an extra Rh atom in amorphous Ge2As3Se5, mean over cells' lowest sites by r2SCAN (remark: not checked against measurements; a learned potential made the glass; the guest binds to a flaw of the glass in some cells; inside a band) -> transition level above valence band (+3/+1) -0.13 eV
Sn on In's site in free-standing monolayer InSe by HSE06 (remark: a charge is only barely stable; such values missed their lab check) -> transition level above valence band (0/-1) 2.14 eV, transition level below conduction band (0/-1) 0.13 eV, transition level relative to the vacuum level (0/-1) -4.30 eV